DFT results

| compound | symmetry | system | functional | result | experimental value |
|---|---|---|---|---|---|
| Pt | Fm-3m | - | PBE | elastic tensor component C44 61.42 GPa; polycrystalline Poisson's ratio ν (Hill average) 0.400; polycrystalline longitudinal sound velocity 3.938 km s⁻¹; speed of sound (shear waves, polycrystal) 1.609 km s⁻¹; elastic Debye temperature θD 217.0 K | C44 = 76.5 GPa (single crystal, 300 K), Poisson's ratio = 0.38 (fcc), longitudinal speed of sound = 4080 m/s (fcc, 293 K), transverse speed of sound = 1.67 km/s (polycrystal, 293 K), Debye temperature = 240 K (fcc) |
| LiSbZn | No. 186 | -1.2% uniaxial strain along [010] | LDA | reciprocal of the direction-averaged inverse hole effective mass 0.212 m_0; elastic strain energy 0.804 meV atom⁻¹; uniaxial stress (tension positive) -1.031 GPa | - |
| PbSn | No. 225 | on the lattice of SnSb | PBEsol | computed band gap 0.0 eV | - |
| KLaO6Sn2 | No. 123 | -3% uniaxial strain along [001] | HSE06@PBE | computed minimum direct band gap 4.001 eV | - |